{"formula": "strontium hydride bromide", "sg": "No. 129", "xc": "r²SCAN+rVV10", "density [g/cm³]": 4.37, "energy above competing phases [meV/atom]": -53, "cohesive energy [eV/atom]": 3.55, "measured": "density = 4.24 g/cm³ (PbFCl type)"}
{"formula": "Tl4BaS3", "sg": "No. 140", "xc": "DFT (r2SCAN)", "density [g/cm³]": 7.60, "energy above competing phases [meV/atom]": 74, "cohesive energy [eV/atom]": 3.25}
{"formula": "yttrium oxytelluride", "sg": "No. 139", "xc": "DFT (r2SCAN)", "density [g/cm³]": 5.83, "energy above competing phases [meV/atom]": -105, "cohesive energy [eV/atom]": 6.48}
{"formula": "ArZrCl3", "sg": "No. 194", "case": "non-spin-polarized", "xc": "r²SCAN+rVV10", "density [g/cm³]": 2.83, "cohesive energy [eV/atom]": 3.69, "states at Fermi level [per eV per atom]": 0.023}
{"formula": "Ti3PO2", "sg": "No. 164", "xc": "DFT (r2SCAN)", "density [g/cm³]": 4.91, "energy above competing phases [meV/atom]": 360, "cohesive energy [eV/atom]": 5.81, "states at Fermi level [per eV per atom]": 0.49}
{"formula": "lithium zinc germanate", "sg": "No. 7", "xc": "DFT (r2SCAN)", "density [g/cm³]": 4.16, "energy above competing phases [meV/atom]": -35, "cohesive energy [eV/atom]": 4.53}
{"formula": "Pd4H3", "sg": "Pm-3m", "xc": "DFT (r2SCAN)", "density [g/cm³]": 10.56, "states at Fermi level [per eV per atom]": 0.27}
{"formula": "RhPb2", "sg": "I4/mcm", "xc": "DFT (r2SCAN)", "density [g/cm³]": 12.92, "energy above competing phases [meV/atom]": 12, "cohesive energy [eV/atom]": 3.80, "states at Fermi level [per eV per atom]": 0.49}